r2SCAN gives hcp Ru(11-20) with one adsorbed F atom per cell (80 Å² surface cell) a mean interatomic distance of bonded Ru–F pairs linking added atoms and substrate of 2.09 angstrom.